PET-OMat-S (machine-learned potential) gives GdRu2 (Fd-3m, No. 227) ((001) biaxial strain, ε∥ = +2.4%, ε⊥ = 0) an E_strain of 19.59 meV/atom and an average in-plane normal stress (+ tensile, − compressive) of 6.856 GPa. PET-OMat-S (machine-learned potential) predicts that WGeSi (Cm, No. 8) (under biaxial strain of +1% in the (001) plane) has an E_strain of 3.575 meV/atom and an average in-plane normal stress (+ tensile, − compressive) of 3.833 GPa. LDA predicts that a 2D slab of GeSe (strained +0.5% along both in-plane axes) has an E_strain of 0.437 meV/atom and a mean normal membrane stress (tension positive) of 0.383 N/m. PET-OMat-S (machine-learned potential) predicts that TiWO5 (Pmn21, No. 31) (under biaxial strain of -1.5% in the (100) plane) has an E_strain of 6.539 meV/atom and an average in-plane normal stress (+ tensile, − compressive) of -5.308 GPa. GFN1-xTB (tight binding) predicts that ordered Ge0.75Si0.25 (R-3m, No. 166) ((0001) biaxial strain, ε∥ = +3%, ε⊥ = 0) has an E_strain of 20.57 meV/atom and an average in-plane normal stress (+ tensile, − compressive) of 4.219 GPa. PET-MAD-S 1.6 (machine-learned potential) gives ordered Mg2Si0.5Ge0.5 (R-3m, No. 166) (under biaxial strain of +1.6% in the (0001) plane) an E_strain of 4.397 meV/atom and an average in-plane normal stress (+ tensile, − compressive) of 1.995 GPa. PBE+D3(BJ) predicts that rocksalt LaAs (Fm-3m, No. 225) (under biaxial strain of -3.6% in the (001) plane) has an E_strain of 50.18 meV/atom and an average in-plane normal stress (+ tensile, − compressive) of -8.479 GPa. MACE-MPA-0 (machine-learned potential) predicts that MnGeS2 (C2/m) (-1.5% biaxial strain in the (001) plane) has an E_strain of 1.870 meV/atom and an average in-plane normal stress (+ tensile, − compressive) of -1.066 GPa. SevenNet-l3i5 (machine-learned potential) gives Mg6CdZnO8 (P4/mmm) (+2% uniaxial strain along [001]) an E_strain of 2.241 meV/atom and a uniaxial stress (+ tensile, − compressive) of 3.350 GPa. GGA-PBE gives ScIn2AlO6 (Cm, No. 8) ([100] axis strained uniaxially by -0.5%) an E_strain of 0.127 meV/atom and a uniaxial stress (+ tensile, − compressive) of -0.474 GPa. GGA-PBEsol gives LuGaO3 (P63/mmc, No. 194) (under biaxial strain of -0.5% in the (0001) plane) an E_strain of 0.499 meV/atom and an average in-plane normal stress (+ tensile, − compressive) of -1.218 GPa. PET-OMat-S (machine-learned potential) gives Rh2Co4Ni (Imm2, No. 44) (under biaxial strain of -1.6% in the (100) plane) an E_strain of 7.411 meV/atom and an average in-plane normal stress (+ tensile, − compressive) of -6.360 GPa.